Q: What does r2SCAN give for an As dangling bond (backed by three Ga) with added F near the interface of HfO2 on GaAs(110) (1.1 Å into the GaAs from interface 2, the lower (110) face of GaAs against HfO2) (remark: one site in one model; the site was built around H, so may be tight; a lower structure may be missing; the passivant doesn't stay bonded at the defect; the defect moves or rebonds away from this site; its depth differs with its charge; not checked against measurements)?
A: The binding energy (positive if bound) relative to interstitial F 6.7 Å into the GaAs (Fermi level at the VBM of GaAs) is 2.37 eV, the binding energy (positive if bound) relative to interstitial F 6.7 Å into the GaAs (Fermi level at mid-gap of GaAs) is 2.24 eV and the binding energy (positive if bound) relative to interstitial F 6.7 Å into the GaAs (Fermi level at the CBM of GaAs) is 2.24 eV.